Calculated properties

Calculations on the (11-20) surface of Fe [P6/mmm] (7.6 Å film) with DFT-r2SCAN yield an electronic density of states near the Fermi level (within about 0.2 eV) of 0.932 states/eV per atom, an electron spin polarization in an energy window around EF of -70.09 % and a highest spin magnetic moment among all atomic sites of 2.959 Bohr magnetons.

Calculations on a (010)-oriented surface of In5P2As2Sb [Cm] (d_slab = 4.3 Å) with DFT-r2SCAN yield a conduction band minimum below the vacuum level of 3.47 eV.

With DFT-PBEsol, we obtain for In4GaAs4Sb [Imm2] a modulus of rigidity (Hill average) of 25.82 GPa, a Hill-averaged Young's modulus of 66.84 GPa, a Poisson's ratio from the Hill-averaged bulk and shear moduli of 0.294, an estimated Vickers hardness (empirical correlation) of 3.899 GPa, a polycrystalline longitudinal sound velocity of 3.982 km/s and a speed of sound (shear waves, polycrystal) of 2.150 km/s.

Calculations on a neutral Rh monovacancy in HfRh3B [Pm-3m] (relative to the pure elements, supercell of 35 atoms) with DFT-PBEsol yield a formation energy of 0.49 eV.

With DFT-r2SCAN, we obtain for a neutral Ag monovacancy (next to 9 Ag and 3 Al) in Ag3Al [C2/c] (simulation box of 32 atoms) an electronic density of states near the Fermi level (within about 0.4 eV) of 0.285 states/eV per atom.

With SCAN+rVV10, we obtain for MnBe5Te6 [Cm] (remark: doubtful: it includes the strain energy of another functional's geometry) an enthalpy of formation of -0.41 eV/atom.

With DFT-HSE06, we obtain for Fe3Si4 [C2/m] an electronic density of states near the Fermi level (within about 0.2 eV) of 0.273 states/eV per atom, an electron spin polarization in an energy window around EF of -16.50 % and a highest spin magnetic moment among all atomic sites of 2.471 Bohr magnetons.

With PET-OMat-S (machine-learned potential), we obtain for W substituting for Ti (next to 4 Ru and 4 Ti) in Ti3Ru [Fm-3m] (1 of 24 replaced) a substitution energy of 0.25 eV.

With DFT-PBEsol, we obtain for Ir substituting for Co in Hf2CoGe2 [Cmmm] (1 in 6) an electronic density of states near the Fermi level (within about 0.4 eV) of 0.455 states/eV per atom.

With DFT-HSE06, we obtain for the (10-10) surface of CoMoAs2 [P63/mmc] (5.9 Å film) a work function φ of 4.89 eV.

With DFT (LDA), we obtain for a two-dimensional structure of In2TeSe [Cm] (1-layer) (remark: doubtful) a VBM depth below vacuum of 5.29 eV.

With DFT-HSE06, we obtain for the (101) surface of V4Ru4Ir5 [I4/m] (10.5 Å film) a work function φ of 4.57 eV.

Calculations on a (010)-oriented surface of Mg2PtPd3 [Cmmm] (d_slab = 6.1 Å) with r²SCAN+SOC yield an electronic density of states near the Fermi level (within about 0.2 eV) of 0.735 states/eV per atom.

Calculations on In substituting for Ge in K3H2GeNO3 [P-1] (1 in 4) with DFT-HSE06 yield a cell length a of 6.406 Å, a length of lattice vector b of 6.838 Å, a cell length c of 7.292 Å, an average of the 4 shortest interatomic distances from the doping site of 2.062 Å and a lattice volume change on a per-atom basis of 2.772 %.

Calculations on Sc8Ir2CuAu3In2 [Pm] with DFT-PBEsol yield an enthalpy of formation of -0.72 eV/atom.

With DFT (LDA), we obtain for a two-dimensional structure of Nb3Se2 (remark: doubtful) an electronic density of states near the Fermi level (within about 0.4 eV) of 0.460 states/eV per atom.